- solid Cu(C7H11N2)(C6H12) (C7H11N2 has SMILES CC([NH-])=CC1=NCCC1, C6H12 has SMILES C=CC(C)(C)C), crystal type: molecular, space group: P212121, formula units per primitive cell: 4: rev-vdW-DF2 lowest optical phonon wavenumber at Γ 26 cm-1